{"formula": "W2Mo2S7Se", "sg": "P3m1", "xc": "TM", "computed E_gap [eV]": 0.71}